Simulation summary

crystal & space group & case & theory & cell volume per atom [Å³/atom] \\
\hline
BaHfP$_2$O$_8$ & C2/m, #12 & +1.5% [001] uniaxial strain & GGA-PBEsol & 15 \\